## HgZn2PSb (P4mm, #99)
GGA-PBE results
remark: doubtful: it includes the strain energy of another functional's geometry
formation energy: 0.13 eV per atom

## K6Cl5I (Cmmm, #65)
PBE+D3(BJ) results
remark: doubtful: it includes the strain energy of another functional's geometry
formation energy: -2.02 eV per atom

## SnSi2Ge3 (I-4m2)
GGA-PBEsol results
formation energy: 0.06 eV per atom

## ordered Mg5Al1.5In0.5 (Cm, #8)
GGA-PBEsol results
remark: doubtful: it includes the strain energy of another functional's geometry
formation energy: -0.01 eV per atom

## SbGa4AlN6 (P3m1)
DFT-LDA results
remark: doubtful: it includes the strain energy of another functional's geometry
formation energy: -0.63 eV per atom

## Ba2CuO2Br (R-3m)
GGA-PBEsol results
formation energy: -2.09 eV per atom

## PdCo3GeSi3 (Pm, #6)
LAK results
remark: doubtful: it includes the strain energy of another functional's geometry
formation energy: -0.12 eV per atom

## GeSn2ZnO4 (P4/nmm)
SevenNet-l3i5 (machine-learned potential) results
remark: doubtful: it includes the strain energy of another functional's geometry
formation energy: -1.14 eV per atom

## AuGaSeTe (Cc, #9)
GGA-PBEsol results
formation energy: -0.23 eV per atom

## Na2TaNbO6 (R3)
GGA-PBE results
remark: doubtful: it includes the strain energy of another functional's geometry
formation energy: -2.60 eV per atom

## HfTi2N3 (P-3m1, #164)
optB88-vdW results
remark: doubtful: it includes the strain energy of another functional's geometry
formation energy: -2.14 eV per atom

## ordered In0.5Ga0.5Sb (F-43m, #216)
PET-MAD-S 1.6 (machine-learned potential) results
formation energy: -0.21 eV per atom